Computed values

* aluminium phosphide (F-43m), under (111)[-1-12] shear, all other stress components relaxed: RPBE (remark: not checked against measurements; in r2SCAN an instability sets in before the peak) engineering shear strain γm corresponding to the stress maximum 31.5 %